- Cu1 Dy1 Sn1 (space group P63/mmc, no. 194): HSE undoped Seebeck coefficient (a, 300 K) -5 μV/K, undoped Seebeck coefficient (a, 600 K) -10 μV/K, undoped Seebeck coefficient (a, 900 K) -15 μV/K, undoped Seebeck coefficient (c, 300 K) 6 μV/K, undoped Seebeck coefficient (c, 600 K) 10 μV/K, undoped Seebeck coefficient (c, 900 K) 12 μV/K